When Lu2Pd5PtSi [Cm] is calculated with r2SCAN meta-GGA, the mean density of states in a window of roughly ±0.2 eV centred on EF is 0.275 states/eV per atom.
We ran r2SCAN meta-GGA on rock-salt HgTe [Fm-3m] and found that its mean density of states in a window of roughly ±0.2 eV centred on EF is 0.586 states/eV per atom and its average vF is 7.729 10⁵ m/s.
When GaNiMo4C2 [P-6m2] is calculated with r2SCAN meta-GGA, the mean density of states in a window of roughly ±0.2 eV centred on EF is 0.776 states/eV per atom.
We ran OFR2 on ZnAu2PdY4 [R-3m] (under uniaxial strain of +2% in the [11-20] direction) and found that its mean density of states in a window of roughly ±0.2 eV centred on EF is 0.581 states/eV per atom.
We ran DFT (PBEsol) on Ag3RbF6 [Cmmm] and found that its mean density of states in a window of roughly ±0.2 eV centred on EF is 0.416 states/eV per atom.
We ran DFT (PBEsol) on Hf3Au5 [P4/mmm] and found that its mean density of states in a window of roughly ±0.2 eV centred on EF is 0.536 states/eV per atom.
When OsTa3 [Pm-3n] is calculated with DFT (PBEsol), the mean density of states in a window of roughly ±0.2 eV centred on EF is 0.579 states/eV per atom, the modulus of rigidity (Hill average) is 118.1 GPa, the polycrystalline Young's modulus (Hill) is 308.9 GPa, the second-order elastic constant C11 is 515.8 GPa, the second-order elastic constant C12 is 144.3 GPa and the second-order elastic constant C44 is 86.50 GPa.
When antiperovskite InSc3N [Pm-3m] (+2.4% biaxial strain in (111), no Poisson relaxation) is calculated with DFT (PBEsol), the mean density of states in a window of roughly ±0.2 eV centred on EF is 0.496 states/eV per atom, the E(ε) − E(0) is 16.39 meV/atom and the average in-plane normal stress (+ tensile, − compressive) is 6.173 GPa.
When AuCuIn2Bi4 [P3m1] (+1% biaxial strain in the (0001) plane) is calculated with DFT (PBEsol), the mean density of states in a window of roughly ±0.2 eV centred on EF is 0.506 states/eV per atom, the E(ε) − E(0) is 0.953 meV/atom and the average in-plane normal stress (+ tensile, − compressive) is 0.603 GPa.
When Bi3InAg2 [Amm2] is calculated with r2SCAN meta-GGA, the mean density of states in a window of roughly ±0.2 eV centred on EF is 0.392 states/eV per atom.
When NiPd5 [P-62m] is calculated with r2SCAN meta-GGA (remark: doubtful: the run may have ended in a false, metastable or unconverged electronic or spin state), the mean density of states in a window of roughly ±0.2 eV centred on EF is 1.233 states/eV per atom and the spin polarisation near the Fermi level is -64.62 %.
We ran HISS on CrZr6Sb2 [P-62m] (under uniaxial strain of -1.5% in the [1-100] direction) and found that its mean density of states in a window of roughly ±0.2 eV centred on EF is 0.400 states/eV per atom, its E(ε) − E(0) is 2.269 meV/atom and its longitudinal stress in uniaxial tension (+) or compression (−) is -2.405 GPa.
We ran DFT-LDA on GaNi2BiO6 [R3] (biaxially strained by -3.6% in the (11-20) plane) and found that its mean density of states in a window of roughly ±0.2 eV centred on EF is 0.298 states/eV per atom, its spin polarisation near the Fermi level is -61.17 % and its largest local magnetic moment (spin contribution) is 1.279 μ_B.
We ran WC on Sn2NbS2Se4 [P3m1] (biaxially strained by +1.2% in the (0001) plane) and found that its mean density of states in a window of roughly ±0.2 eV centred on EF is 0.593 states/eV per atom.
When AlFe6Ge [P-6m2] (spin-unpolarized) is calculated with WC, the mean density of states in a window of roughly ±0.2 eV centred on EF is 2.403 states/eV per atom.
We ran MVS on Ni6CrP [P4/mmm] (remark: doubtful: the cells may be in different spin or electronic states, so their differences needn't come from the stated change) and found that its mean density of states in a window of roughly ±0.2 eV centred on EF is 0.885 states/eV per atom and its spin polarisation near the Fermi level is -9.19 %.